compound  symmetry  theory  density of states within about 0.2 eV of the Fermi energy [states/eV per atom]
Nb5V  C2/m  r2SCAN+SOC  1.499
Cu5Sn  R32  r2SCAN  0.270